First-principles data

Within r²SCAN-L, triclinic Zn₄HgTeS₄ (P1, triclinic) (remark: doubtful: it includes the strain energy of another functional's geometry) is found to have an energy of mixing from HgZn4S5 and HgZn4Te5 in the I-4 structure of 21.77 meV/atom.